First-principles data

LiLuOSe (No. 129) / r2SCAN / electrons per atom (filled shells, Lu 5d) 1.4 / band centre from the valence band top (filled shells, Lu 5d) -3.41 eV / electrons per atom (filled shells, Lu 4f) 14 / band centre from the valence band top (filled shells, Lu 4f) -3.27 eV / electrons per atom (filled shells, O 2p) 4.9 / band centre from the valence band top (filled shells, O 2p) -3.23 eV
ScCu₂Zn₅ (No. 71) / r2SCAN / reflectance (450 nm) 59 % / reflectance (550 nm) 59 % / reflectance (633 nm) 64 % / reflectance (650 nm) 64 %
La₂IrSn₃ (No. 8) / r2SCAN / reflectance (450 nm) 49 % / reflectance (550 nm) 51 % / reflectance (633 nm) 53 % / reflectance (650 nm) 53 %
C₆H₆N₂O₂S (No. 14) / r2SCAN+rVV10 / electron mass (along b) 8.6 m_e / electron mass (along c) 12 m_e / electron mass (normal to the bc plane) 47 m_e